## reactant complex of the gas-phase silylation Cu(iPr-amd) + Si2Cl6 → Cu(SiCl3) + SiCl3N(C(CH3)(NCH(CH3)2))(CH(CH3)2), singlet; iPr-amd: N,N'-diisopropylacetamidinate
ωB97M-V//ωB97X-D3(BJ) results
remark: not checked against measurements
relative enthalpy at 298 K (vs. separated reactants): -137.7 kJ mol⁻¹